{"compound": "alpha-Al2O3", "system": "Cl_O-O_i pair, charge 0, spin 1/2, about C1 symmetry, nucleus: Al with 7 O at 1.87 to 2.18 Å, 1.95 Å from the atom with the most spin", "method": "HSE06 hybrid DFT", "remark": "this charge is never the stable one; the isotropic part lacks core polarization", "isotropic ²⁷Al hyperfine coupling a [MHz]": -30.5, "axial ²⁷Al hyperfine coupling b (A∥ = a + 2b) [MHz]": -0.81}
{"compound": "TaC", "space_group": "Fm-3m", "system": "in tension along [100], other stresses relaxed", "method": "r2SCAN meta-GGA", "remark": "past the first instability in r2SCAN", "true tensile stress (at 5% tensile strain) [GPa]": 26.8}
{"compound": "bare (110)-oriented tungsten surface", "system": "I atom (bonded to C, and to 2 W of the surface) of intact adsorbed EtI, coverage 0.88 per nm²", "method": "RPBE ΔSCF on r²SCAN+rVV10 geometries", "remark": "not checked against measurements; at best metastable, as a reacted form is lower", "core-level I 3d5/2 binding-energy shift (relative to I bonded to C in gaseous EtI, after adding the adsorbate-free surface's work function) [eV]": -0.86}
{"compound": "hydroxylated (-111) surface of monoclinic HfO2 with 2.3 terminal OH/nm² and 2.3 bridging OH/nm²", "system": "band of the bend of OH bonded to Al and Hf (mixed with the Al-C stretch of CH3 bonded to Al and Hf; the lower in wavenumber of 2 such; one mode per cell) at the reacting site after the step O-H* + AlMe3 → O-AlMe2* + CH4, 1.3 nm² cell", "method": "rev-vdW-DF2", "remark": "not checked against measurements; the product may have lower forms", "infrared intensity (per cell, field normal to the surface) [km/mol]": 2.0}
{"compound": "O vacancy near the interface of HfO2/SiO2 on Si(001) (model 2)", "system": "1.6 Å into the amorphous SiO2 from interface 3, the second interface of SiO2 with HfO2, at a site bonded to 1 Hf + 2 Si", "method": "HISS", "remark": "one site in one model; one charge is only metastable; the defect moves or rebonds away from this site; not converged with the cell's size; the same calculation in HSE06 missed its lab check", "transition level above valence band of Si (+2/0) [eV]": -0.16}
{"compound": "single Co adatom on the Ta_0.75Ir_0.25 top layer of Ta(110)", "method": "transition-state theory on PBEsol with r²SCAN+rVV10's prefactor", "remark": "not checked against measurements; the added element's arrangement is assumed", "rate per path of hopping in the easiest direction (25 °C) [s⁻¹]": 0.20, "rate per path of hopping in the easiest direction (100 °C) [s⁻¹]": 99, "rate per path of hopping in the easiest direction (250 °C) [s⁻¹]": 110000, "rate per path of hopping in the easiest direction (400 °C) [s⁻¹]": 5.7e+06}
{"compound": "zircon-type HfSiO4", "system": "Y_Hf-Y_Hf pair, charge 0, spin 1, about C2h symmetry, nucleus: Si with 4 O at 1.59 to 1.68 Å, 1.68 Å from the atom with the most spin, mean of 2 alike", "method": "r²SCAN on HSE06 geometries", "remark": "the isotropic part lacks core polarization", "isotropic ²⁹Si hyperfine coupling a [MHz]": 13.6, "axial ²⁹Si hyperfine coupling b (A∥ = a + 2b) [MHz]": -0.42}
{"compound": "TiO2 glass", "system": "reaction Ti-O + CH3OH → Ti-OCH3 + H-O of one molecule with one Ti-O bond, at one 1.95 Å bond picked as typical, with the attacked Ti bonded to 6 O, and the leaving O to 3 Ti at angles of 107° and 135° to the bond, at the transition state", "method": "r²SCAN+rVV10", "remark": "a learned potential made the glass; other bonds change too; the attacked bond doesn't fully break; a higher saddle may lie on the way", "Bader charge of the attacked Ti [e]": 2.26, "Bader charge of the leaving O [e]": -1.27, "Bader charge of the molecule's O [e]": -1.23, "Bader charge of the transferred H [e]": 0.63}
{"compound": "product complex of the gas-phase protolysis Rh(CH2CHCHCH2)Cp + HI → Rh(CH2CHCHCH2)I + CpH", "system": "singlet", "method": "PW6B95-D3(BJ)//ωB97X-D3(BJ)", "remark": "not checked against measurements", "enthalpy at 298 K relative to the separated reactants [kJ/mol]": -44.7}
{"compound": "non-crystalline In–Ga–Zn oxide with [In]:[Ga]:[Zn] = 4:1:1", "system": "O atom (bonded to 1 In and 3 Zn at 1.94 to 2.16 Å), defect-free, quenched sample 6", "method": "HSE06 on r²SCAN geometries", "remark": "such values missed their lab check; a learned potential made the glass", "quadrupole coupling C_Q of ¹⁷O [MHz]": 2.62}
{"compound": "rhombohedral LaAlO3", "system": "Sn_Al, net spin 1 μB at charge 0 and 0 μB at charge -1", "method": "HISS", "remark": "one charge is never the lowest (negative U); this method missed its lab check", "transition level above valence band (0/-1) [eV]": 5.43, "transition level below conduction band (0/-1) [eV]": 0.73}
{"compound": "surface step MoOF4* + Si* → MoOF3* + SiF* on an Mo(110) slab carrying 10.7 preadsorbed Si atoms per nm²", "system": "1.12 nm² cell", "method": "rev-vdW-DF2", "remark": "this method missed its lab check on clean surfaces' barriers; an adsorbed state may be short-lived; a lower path, on which other bonds change too, may exist; the barrier may be too low, as DFT didn't follow the whole path; DFT didn't follow the whole path", "activation barrier from the separately adsorbed reactants [eV]": 0.52}